DFT results

1. slab model of the cubic ZrO2 (100) surface (Fm-3m, free-standing, 6 cation layers), with 1 H2O taken up on each face per 26 Å² cell: r2SCAN on r2SCAN+rVV10 geometries (remark: not checked against measurements; the film left that phase as it relaxed, and what it became depends on the search) surface excess energy per unit area relative to the parent crystal and gaseous H2O at 0 K, averaged over both sides -0.014 J/m², total energy referenced to the bulk monoclinic (P21/c) crystal and isolated H2O molecules at T = 0 K 163.9 meV per cation